formula & space group & case & theory & remark & isotropic HFCC for lanthanum-139 [MHz] & b(¹³⁹La) (A∥ = a_iso + 2b) [MHz] \\
\hline
hexagonal La2O3 & P-3m1 & F on O's site next to Zr on La's site, charge -1, spin 1/2, on the O site with 6 La at a mean 2.73 Å, about C1 symmetry, nucleus: La with 7 O at 2.31 to 2.74 Å, 3.85 Å from the atom with the most spin & HSE06 & the cell is far too small for this state; the isotropic part lacks core polarization & 22.8 & -0.38 \\